{"compound": "wurtzite AlN with 8.33% Ca and 8.33% Ti on the cation sublattice", "system": "ε = +3% (biaxial), (0001) film, Al40Ca4Ti4N48 SQS supercell, collective wurtzite-to-wurtzite inversion via the layered-hexagonal geometry", "method": "LDA", "remark": "not checked against measurements", "switching barrier [meV per formula unit]": 130.7, "energy of the reversed state relative to the start, with the dopants left in place [meV per formula unit]": 14.4, "spontaneous polarization (half the charge switched along c) [μC/cm²]": 109.8}